First-principles data

Pm-3m LaZn(110) on F-43m SiC(110)
functional: r²SCAN+rVV10
remark: this method failed a lab check: work of separation
work of separation: 2.85 J/m²

I41/amd Mo2N(101) on F-43m BN(110)
functional: r²SCAN+rVV10
remark: this method failed a lab check: work of separation
work of separation: 2.53 J/m²

TiGe2 (111) on Mo2GaC (0001)
functional: r²SCAN+rVV10
work of separation: 3.69 J/m²
shortest distance across: 2.48 Å
contact potential: -0.303 eV

Re (10-11) on SeO2 (100)
functional: r²SCAN+rVV10
remark: this method failed a lab check: work of separation
work of separation: 3.82 J/m²